DFT results

In the lab, HfN (Fm-3m) shows a work function of 3.7 eV.
Task: estimate the PBE+rVV10L result for the (001) rock-salt hafnium(III) nitride surface (space group No. 225) (t_film = 9.1 Å).
Answer: work function 2.56 eV

In the lab, TiO2 (Pbca) shows a band gap of 3.0 eV (brookite).
Task: estimate the HSE06 result for brookite (titanium(IV) oxide).
Answer: calculated smallest direct gap 3.890 eV

Task: estimate the PBE result for O9Pb2SrTi3 (space group No. 99).
Answer: shear modulus (Hill average) 34.20 GPa, Young's modulus (Hill average) 86.11 GPa, elastic constant C11 208.5 GPa and elastic constant C12 89.95 GPa

In experiments on InSb (F-43m), the work function is 4.62 eV.
Q: What does PBE give for the (010) surface of indium monoantimonide (InSb) (space group No. 59) (t_film = 6.0 Å)?
A: The work function is 4.41 eV.

Q: What does HSEsol give for a two-dimensional crystal of diantimony trisulfide (Sb2S3) (space group No. 166) (2 layers thick)?
A: The electron affinity is 5.12 eV.

Task: estimate the PBE result for Sn2GeSi5 (space group R3m) (remark: doubtful: it includes the strain energy of another functional's geometry).
Answer: formation energy 0.14 eV/atom

Task: estimate the PBEsol result for a Zn-for-Ag substitution (Zn_Ag) (9-fold site) in Ag5IO6 (space group No. 167) (on 1 of 10 sublattice sites).
Answer: lattice constant a 5.655 Å, lattice constant c 34.07 Å, mean distance from the doped site to its 9 nearest neighbours 2.542 Å and change in volume per atom -1.505 %

Q: What does SCAN give for Al2Li2SSe3 (space group No. 6) (remark: doubtful: it includes the strain energy of another functional's geometry)?
A: The energy of mixing from LiAlS2 and LiAlSe2 in the R3m structure is -15.75 meV/atom.

Task: estimate the LDA result for Bi4GeSnTe8 (space group No. 12).
Answer: hole mass (harmonic mean over directions) 0.085 m_e

Task: estimate the TPSS result for a two-dimensional crystal of MoOS3W (remark: doubtful).
Answer: ionization energy 5.87 eV

Measurements on GeO2 (P42/mnm) find an optical gap of 5.35 eV (rutile, direct-allowed transition).
Task: estimate the HSE06 result for rutile germanium(IV) oxide.
Answer: calculated smallest direct gap 3.429 eV

Task: estimate the r2SCAN result for AlInN6Sc4 (space group No. 12).
Answer: formation energy -1.61 eV/atom

Task: estimate the vdW-DF-cx result for a two-dimensional crystal of PbSe3Sn (space group No. 160) (1 layer thick) (remark: doubtful: it includes the strain energy of another functional's geometry).
Answer: formation energy -0.35 eV/atom

Q: What does LDA give for a sheet of CoSnCl6 (space group R3) (2 layers)?
A: The calculated band gap is 0.00 eV.

Q: What does r2SCAN give for a neutral Ga antisite on the Mg site (Ga_Mg) in Al3GaMg2O8 (space group No. 166) (calculated in a cell of 28 atoms)?
A: The mean outward shift of the defect site's first shell of neighbours is 0.029 Å and the largest shift of a host atom is 0.050 Å.

Task: estimate the PBEsol result for a neutral Be vacancy in BeGeAs2 (space group P3m1) (36-atom cell).
Answer: density of states within about 0.4 eV of the Fermi level 0.138 states/eV per atom